orthorhombic TiSi2 (titanium disilicide) (space group Fddd, orthorhombic), randomly distributed substitutional Ir on Ti sites, 2.9 defects per 100 lattice sites, i.e. 9% of the Ti sublattice / GGA-PBEsol / typical nearest-neighbour Ir–Ir separation 4.38 Å / typical dNN(Ir→Ti) 3.14 Å / typical dNN(Ir→Si) 2.51 Å / typical nearest-neighbour Ti–Ti separation 3.15 Å / typical dNN(Ti→Si) 2.52 Å / typical nearest-neighbour Si–Si separation 2.50 Å